r2SCAN gives B2ReTa2 in P4/mbm a K_0 of 321 GPa.
r2SCAN predicts that As2GaK7 in Immm has a K_0 of 6 GPa.
r2SCAN+rVV10 gives Ge8SSe7 in P-1 a K_0 of 29 GPa.
r2SCAN+U predicts that K2MnO7V2 in P-421m has a K_0 of 39 GPa.
r2SCAN+rVV10 predicts that GaHfN2 in P3m1 has a K_0 of 189 GPa.
r2SCAN predicts that CaIMnN in Pmmn has a K_0 of 30 GPa.
r2SCAN gives Rh3SbSn2 in P-62m a K_0 of 141 GPa.
r2SCAN predicts that B2TiV in Amm2 has a K_0 of 247 GPa.
r2SCAN+rVV10 gives mercury(I) perrhenate (HgReO4) in P-1 a K_0 of 26 GPa.
PBEsol gives YCl2 in P63/mmc a K_0 of 13 GPa.
r2SCAN+U gives Fe4B6O13 in I-42m a K_0 of 191 GPa.
r2SCAN+U predicts that LiNbO3-type ZnTiO3 in R3c has a K_0 of 198 GPa.
r2SCAN predicts that Ga3InN4 in Cm has a K_0 of 177 GPa.
PBEsol predicts that HfO4Sn in Cmmm has a K_0 of 206 GPa.
r2SCAN predicts that rutile TiO2 in P42/mnm has a K_0 of 235 GPa. As measured, it has a bulk modulus of 215.5 GPa (rutile, adiabatic, ultrasonic).
r2SCAN gives O12VW6 in R-3 a K_0 of 124 GPa.